First-principles data

Task: estimate the PBEsol on HSE06 geometries result for Ge on Al's site next to Ti on Al's site in wurtzite AlN in P63mc (charge -1, spin 1/2, about Cs symmetry, nucleus: Al with 4 N at 1.86 to 1.90 Å, 3.32 Å from the atom with the most spin, mean of 2 alike) (remark: the isotropic part lacks core polarization).
Answer: isotropic hyperfine parameter a for ²⁷Al 20.7 MHz and b(²⁷Al) = (A∥ − A_iso)/2 1.33 MHz

Task: estimate the HSE06 result for Ca on Al's site in alpha-Al2O3 in R-3c (charge 0, spin 1/2, about C1 symmetry, nucleus: Al with 6 O at 1.84 to 2.00 Å, 1.87 Å from the atom with the most spin) (remark: the isotropic part lacks core polarization).
Answer: isotropic hyperfine parameter a for ²⁷Al -11.5 MHz and b(²⁷Al) = (A∥ − A_iso)/2 0.95 MHz